Q: What does r2SCAN ΔSCF on r2SCAN+rVV10 geometries give for a C atom (bonded to 3 H and Si; one of 5 alike) of intact adsorbed SiMe3(NHSiMe3) on clean Ta(110) surface (adsorbed at a surface density of 0.81 × 10¹⁴ per cm²) (remark: not checked against measurements)?
A: The initial-state part of the C 1s shift (relative to C bonded to 3 H and Si in gaseous SiMe3(NHSiMe3), after adding the adsorbate-free surface's work function) is 1.87 eV.

Task: estimate the HSE06 on r2SCAN geometries result for an O atom (bonded to 3 In; 3.77 Å from the defect) at an O vacancy (charge +2; the missing O was bonded to 3 In; nearest metals In at 1.9 Å, In at 2.2 Å, In at 2.5 Å, In at 3.0 Å and In at 3.2 Å) in amorphous In-Zn mixed oxide with a molar In-to-Zn ratio of 2:1 (remark: such values missed their lab check; a learned potential made the glass).
Answer: C_Q(¹⁷O) 6.20 MHz

Task: estimate the HSE06 result for a substitutional Pt impurity at the Si site (PtSi) in β-silicon carbide (total magnetic moment 0 μB for q = +2 and 1 μB for q = +1) (remark: the same atoms are lower as another defect).
Answer: mass-weighted structural difference ΔQ = (Σ mi ΔR_i²)^½ between charge states +2 and +1 0.75 amu^½ Å and maximum displacement of any atom between the q = +2 and q = +1 geometries 0.06 Å

Task: estimate the rev-vdW-DF2 result for the band of the symmetric stretch of H bonded to Mo and Si (mixed with the antisymmetric stretch of H bonded to Mo and Si; 2 modes per cell) at the reacting site before the step Cl* + SiH3* → SiH3Cl (earlier: SiH3Cl dissociates at its bond to Cl) on clean Mo(110) surface (slab model with a cell area of 1.1 nm²) (remark: such values missed their lab check in r2SCAN+rVV10).
Answer: intensity-weighted harmonic frequency ΣI_iω_i/ΣI_i 1479 cm^-1

Task: estimate the r2SCAN+rVV10//rev-vdW-DF2 result for the reaction Ti(CH3CH(CH3)O)4(g) + (CH3)2NNH2(g) → TiN(s) + 3 CH3C(CH3)O(g) + CH3CH2CH3(g) + HN(CH3)2(g) + 1/2 H2(g) + H2O(g) (remark: this method missed its lab check, putting depositions too far uphill).
Answer: electronic energy change of the reaction, ΔE 1.41 eV, Gibbs free energy of reaction at 200 °C and 1 bar partial pressure of each gas -2.47 eV, Gibbs free energy of reaction at 300 °C and 1 bar partial pressure of each gas -3.18 eV and Gibbs free energy of reaction at 400 °C and 1 bar partial pressure of each gas -3.89 eV

Q: What does harmonic transition-state theory on r2SCAN+rVV10//rev-vdW-DF2 give for the reaction Rh(C2H4)2(acac)* → Rh(C2H4)2* + acac* on Rh(111) precovered with 10.2 H per nm² (1.57 nm² cell, acac: acetylacetonate) (remark: the same calculation in rev-vdW-DF2 missed its lab check on clean surfaces' barriers; any barrier to entering the layer is left out; the slab's lower magnetic state isn't used; may be too fast, as any rise to the separated fragments isn't counted)?
A: The log10 of the reactive sticking coefficient at 300 °C, neglecting site blocking by the layer is 0.0.

Task: estimate the PBE0-D3(BJ)/SMD//B3LYP-D4 with no outer waters result for the aqueous equilibrium [Ga(H2O)6]³⁺ + C7H5N2⁻ ⇌ [Ga(C7H6N2)(OH)(H2O)4]²⁺ + H2O (ligand, in any protonation state: benzimidazole) (remark: the same calculation in ωB97M-V/SMD missed its lab check; the method's mean absolute error on like measurements is 10.0 log units).
Answer: log K for binding at 25 °C 24.4

Q: What does HSE06 on r2SCAN geometries give for a Zn atom (bonded to 5 O at 1.92 to 2.33 Å) in amorphous In-Ga-Zn oxide (In:Ga:Zn = 1:3:6) (defect-free, quenched sample 6) (remark: such values missed their lab check; a learned potential made the glass)?
A: The electric quadrupole interaction constant C_Q(⁶⁷Zn) is -18.7 MHz.